Simulation summary

(100)-(2×1) Si0.5Ge0.5 with one H on each dimer atom, etch step F2(g) → F (on a further Si) + F (on its neighbour Si), with the surface's Si-Si and Ge-Si parted (the first reaction of F2 near the Ge-Si back bond of (*Si)2(*SiH)GeH), Si site with initial d(Si–Si) = 2.36, 2.36, 2.39 Å and d(Si–Ge) = 2.41 Å, 1.22 nm² supercell by r²SCAN+rVV10 (remark: one random arrangement of the alloy) => ΔZPE of reaction (separated reactants → product) 0.04 eV